When MeCpRh(CHD)/O$_{2}$/NH$_{3}$ thermal ALD of Rh on Rh(111) (doses: 10 Pa for 2 s then 100 Pa for 10 s then 100 Pa for 10 s, with 5 s purges, chd: 1,3-cyclohexadiene) is calculated with a mean-field microkinetic model on r2SCAN+rVV10//rev-vdW-DF2 (worse than guessing on published processes) (remark: this model missed its lab check; depends on steps whose barriers are unknown; the model has no sink for the precursor's carbon, so any that stays limits growth; the slab's lower magnetic state isn't used; self-limited growth, with solid C favoured), the net per-cycle Rh growth at 200 °C is 2.2 atoms/nm².